## Au2PdZn2 (R-3m)
HISS results
remark: without LO-TO splitting
top optical phonon: 178 cm-1

## Cd4HgS4Te (I-4m2)
DFT-r2SCAN results
volume: 27.3 Å³/atom

## CoHfNiTa (Amm2)
DFT-HSE06 results
transverse speed of sound in a polycrystal: 2.442 km/s
elastic Debye temperature: 331.0 K

## CuRu4Ta3 (Pmmm), under uniaxial strain of +1.5% in the [001] direction
MACE-MPA-0 (machine-learned potential) results
energy relative to the unstrained cell: 2.550 meV/atom
uniaxial stress, positive in tension: 3.571 GPa

## Br2I4NaRb2Rh (C2/m)
DFT-HSE06 results
calculated band gap: 2.26 eV

## BiFeO4 (Cmmm)
PBEsol+DMFT results
largest lasting moment of a d shell in the paramagnet: 4.659 μB
largest instantaneous moment of a d shell: 4.693 μB

## Cd4STe3 (R3m)
Stillinger-Weber (force field) results
volume: 31.5 Å³/atom

## Cl6SiTl2 (Fm-3m)
N12 results
mean electron mass: 0.62 m_e